r2SCAN+rVV10 gives an unsupported (001) nanosheet comprising 6 cationic layers of orthorhombic Pca21-Hf0.5Zr0.5O2 ([001] polar axis, Hf and Zr on alternating atomic planes, pristine surfaces identified by the unrelaxed slab's polarization) (remark: not checked against measurements; the film left that phase as it relaxed, and what it became depends on the search; the k-mesh can miss a band edge) an ionisation energy (polarization's positive face) of 7.30 eV, an ionisation energy (polarization's negative face) of 7.35 eV, an electron affinity (polarization's positive face) of 3.23 eV, an electron affinity (polarization's negative face) of 3.28 eV and a theoretical band gap (counting any surface states) of 4.07 eV.
r2SCAN+rVV10 predicts that a (100)-oriented freestanding β-Ga2O3 (C2/m) film 6 cation layers thick (indexed on a 12.2 × 3.0 × 5.8 Å cell, 2×1 cell, with 2 × (O replaced by NH) on each face per 35 Å² cell) (remark: the same calculation in HSE06 missed its lab check; sensitive to the arrangement of H; the k-mesh can miss a band edge) has an ionisation energy (from the bulk band edge, mean of both faces) of 5.83 eV.
one-shot HSE06 on r2SCAN+rVV10 orbitals and geometries gives an unsupported (111) nanosheet comprising 5 cationic layers of orthorhombic Pca21-HfO2 (polar c axis, optimized in-plane lattice constants, as-cut surface areas used, unpassivated) (remark: not checked against measurements; the k-mesh can miss a band edge) an ionisation energy (polarization's positive face) of 5.71 eV, an ionisation energy (polarization's negative face) of 8.11 eV, an electron affinity (polarization's positive face) of 1.70 eV, an electron affinity (polarization's negative face) of 4.10 eV and a theoretical band gap (counting any surface states) of 4.01 eV.
r2SCAN+rVV10 predicts that a free-standing (100) film of 6 cation layers cut from polar orthorhombic (Pca21) Hf0.5Zr0.5O2 (polar axis c, Hf and Zr in alternate planes, 1×2 cell, bare, doped with 2 Gd for Hf and 1 O vacancy per 51 Å² cell, dopants in the middle layers) (remark: not checked against measurements; the doped film is only metastable; the k-mesh can miss a band edge; 4f levels left out) has an ionisation energy (face with the higher vacuum level before doping) of 7.41 eV, an ionisation energy (face with the lower vacuum level before doping) of 7.65 eV, an electron affinity (face with the higher vacuum level before doping) of 3.39 eV, an electron affinity (face with the lower vacuum level before doping) of 3.63 eV and a theoretical band gap (counting any surface states) of 4.02 eV.
r2SCAN+rVV10 gives a free-standing (110) film of 8 cation layers cut from monoclinic (P21/c) ZrO2 (1×2 cell, bare) (remark: not checked against measurements; the k-mesh can miss a band edge) an ionisation energy (mean of both faces) of 6.04 eV, an electron affinity (mean of both faces) of 1.85 eV and a theoretical band gap (counting any surface states) of 4.19 eV.
one-shot HSE06 on r2SCAN+rVV10 orbitals and geometries gives a substrate-free TiO2 film (tetragonal rutile, P42/mnm) with (101) orientation and 2 layers of cations (no adsorbates) (remark: not checked against measurements; the k-mesh can miss a band edge) an ionisation energy (mean of both faces) of 7.96 eV.
one-shot HSE06 on r2SCAN+rVV10 orbitals and geometries gives free-standing wz-AlN(0001) (bulk space group P6_3mc, thickness of 6 cation layers) ((2×2) cell, Cl⁻(ads) on the + face, H⁺(ads) on the − face, 3 of each per 33 Å²) (remark: this method missed its lab check; sensitive to the arrangement of H; the k-mesh can miss a band edge) an ionisation energy (from the bulk band edge, polarization's positive face) of 9.27 eV and an ionisation energy (from the bulk band edge, polarization's negative face) of 4.83 eV.
one-shot HSE06 on r2SCAN+rVV10 orbitals and geometries gives a free-standing rock-salt (Fm-3m) GaN(100) slab with 12 cation layers (no adsorbates) (remark: this method missed its lab check; the k-mesh can miss a band edge) an ionisation energy (from the bulk band edge, mean of both faces) of 5.35 eV.
r2SCAN+rVV10 gives an isolated GeO2(110) slab of 5 cation planes built from the α-PbO2-like Pbcn phase (orientation given in the axes of a 4.3 × 5.3 × 4.8 Å cell, both faces clean) (remark: the same calculation in HSE06 missed its lab check; the k-mesh can miss a band edge) an ionisation energy (from the bulk band edge, mean of both faces) of 8.34 eV.
r2SCAN+rVV10 predicts that a free-standing rock-salt (Fm-3m) ZnO(110) slab with 10 cation layers (no adsorbates) (remark: the same calculation in HSE06 missed its lab check; the k-mesh can miss a band edge) has an ionisation energy (from the bulk band edge, mean of both faces) of 5.61 eV.